- D019 Co₃Nb, (0001) facet, film thickness 4.1 Å: PBE vacuum work function 4.64 eV
- Na5LiC6 in Imm2, (010) surface, 12.1 Å film: r²SCAN valence band maximum below the vacuum level 4.89 eV
- trigonal platinum nickel silicide (PtNiSi) in P3m1, #156, (112̄0) facet, film thickness 7.8 Å: PBE mean density of states in a window of roughly ±0.2 eV centred on EF 0.568 states/eV per atom
- Nb2N3 in P-3m1, (10-10) surface, 10.4 Å film: PET-MAD-S 1.6 (machine-learned potential) E_surf 2.48 J m-2
- cubic ScB₁₂, (001) facet, film thickness 3.7 Å: PW91 mean density of states in a window of roughly ±0.2 eV centred on EF 0.398 states/eV per atom
- trigonal BaSi₂ in P3̄m1, #164, (112̄0) facet, film thickness 8.2 Å: PBE average nearest-neighbor distance ⟨dNN⟩ 2.765 Å, slab thickness between the outermost nuclei 6.766 Å, separation of the closest pair of atoms 2.373 Å
- rocksalt CaSe, (001) facet, film thickness 14.9 Å: RPBE valence band maximum below the vacuum level 4.59 eV
- rhombohedral lead tin telluride (PbSnTe₂) in R3̄m, #166, (112̄0) facet, film thickness 4.5 Å: LDA E_surf 0.33 J m-2
- hexagonal zirconium nitride (ZrN) in P6₃/mmc, #194, (101̄0) facet, film thickness 5.5 Å: PBE mean density of states in a window of roughly ±0.2 eV centred on EF 0.426 states/eV per atom
- tetragonal scandium aluminum nitride (Sc₂AlN₃) in I4/mmm, #139, (001) facet, film thickness 19.6 Å: PBE valence band maximum below the vacuum level 3.12 eV
- cubic Co₄Fe₄V₃MnSi₄ in P4̄3m, #215: PBE ρ 7.214 g cm⁻³, average nearest-neighbor distance ⟨dNN⟩ 2.428 Å, unit cell dimension a 5.640 Å, average distance from V to its 8 nearest neighbors 2.436 Å, average distance from Mn to its 8 nearest neighbors 2.461 Å
- WMoTe4, P substituting for Te (site 2 of 4) in a sheet, 12.5% P: optB88-vdW (remark: doubtful) mean density of states in a window of roughly ±0.4 eV centred on EF 0.320 states/eV per atom
- trigonal C₅Si in P3m1, #156, neutral Cᵢ defect, biaxial ε∥ = +0.75% in (0001) ({111} in cubic indices), 54 atoms/cell: r²SCAN (remark: doubtful) net magnetic moment of the simulation cell (spin only) 0.482 μB, largest local spin magnetic moment μ_spin 0.300 μB
- monoclinic niobium vanadium oxide (NbVO₅) in Cm, #8, (010) facet, film thickness 5.6 Å: PBEsol conduction band minimum below the vacuum level 4.81 eV
- hexagonal tungsten phosphide (WP) in P6̄m2, #187, neutral Pᵢ defect, 36 atoms per supercell: r²SCAN mean density of states in a window of roughly ±0.4 eV centred on EF 0.381 states/eV per atom
- MgSnCdZnO4 in Pmmm: r²SCAN mean density of states in a window of roughly ±0.4 eV centred on EF 0.108 states/eV per atom
- MgTaNbO6 in P-421m, (101) surface, 8.4 Å film: LDA (remark: doubtful: it includes the strain energy of another functional's geometry) E_surf 1.39 J m-2
- monoclinic Sb₆SSe₄Te₄ in Cm, #8, neutral Vac_{Sb} defect (site 1 of 4), 30-atom cell, μi = μi(pure element): rVV10 formation energy 1.60 eV
- c-BAs, (110) facet, film thickness 6.7 Å: PBE (remark: doubtful: it includes the strain energy of another functional's geometry) E_surf 1.46 J m-2
- monoclinic sodium palladium platinum arsenide (Na₄PdPtAs₄) in C2/m, #12, (100) facet, film thickness 20.4 Å: PW91 mean density of states in a window of roughly ±0.2 eV centred on EF 0.120 states/eV per atom
- orthorhombic SnSi₂Ge₃ in Cmc2₁, #36: r²SCAN E_form 0.04 eV/atom
- Ti2ReRu in Fm-3m, (110) surface, 8.8 Å film: PBE E_surf 2.67 J m-2
- monoclinic BiAsSb₂S₆ in Cm, #8: HSE06 (remark: doubtful: it includes the strain energy of another functional's geometry) formation energy referenced to the C2/m phases of BiSbS₃ and AsSbS₃ 5.589 meV atom⁻¹
- trigonal B₂NP in P3m1, #156, neutral P_{B} defect (4-fold site), 36-atom cell, μi = μi(pure element): MACE-MPA-0 (machine-learned potential) formation energy 2.52 eV